Computed values

r2SCAN+rVV10 predicts that Sc(0001) on CaF2(110) (fluorite structure) has an interface distance d_int of 2.37 Å.

r2SCAN+rVV10 with HSE06 band edges gives a cubic CaF2(111)/rhombohedral TeO3(10-11) stack a barrier height for holes going from the film to the substrate of -0.437 eV and a barrier height for electrons going from the substrate to the film of 5.91 eV.

r2SCAN+rVV10 gives hexagonal Ta4AlC3(0001) deposited on tetragonal CaGeN2(101) a shortest interfacial contact distance of 2.06 Å and an interfacial dipole of 3.27 eV.

r2SCAN+rVV10 with HSE06 band edges predicts that a trigonal Rb2PtC2(10-10)/cubic LiBr(100) stack has a barrier height for holes going from the film to the substrate of 2.22 eV and a barrier height for electrons going from the substrate to the film of -2.42 eV.

r2SCAN+rVV10 with HSE06 band edges predicts that a tetragonal Ba3In2O6(001)/cubic Li2AgSb(100) stack has a barrier height for holes going from the film to the substrate of -2.87 eV and a barrier height for electrons going from the substrate to the film of -1.42 eV.

r2SCAN+rVV10 gives orthorhombic ZrSi2(001) deposited on trigonal AgScSe2(10-12) (remark: this method failed a lab check: work of separation) an interface separation energy of 1.17 J/m^2.

r2SCAN+rVV10 with HSE06 band edges predicts that Cmcm SnSe(010) on I-42m Cu2CdSiTe4(001) has a barrier height for holes going from the film to the substrate of 0.0609 eV and a barrier height for electrons going from the substrate to the film of -0.589 eV.

r2SCAN+rVV10 gives hexagonal Ni3N(0001) deposited on tetragonal WSi2(110) an interface separation energy of 4.92 J/m^2, a shortest interfacial contact distance of 2.40 Å and a contact potential difference V_CPD of 1.03 eV.